DFT results

ωB97X-D3(BJ) predicts that the transition state for gas-phase addition of GeH4 to RuO4 to form RuO2(GeH3O)(OH) (singlet path) has a breaking hydrogen–germanium bond distance of 1.63 angstrom, an order of the breaking hydrogen-germanium bond from Mayer analysis of 0.69, a forming H–O bond length of 1.54 angstrom, a Mayer bond order of the forming H-O bond of 0.17, a forming Ge–O bond length of 2.53 angstrom and a Mayer bond order of the forming Ge-O bond of 0.18.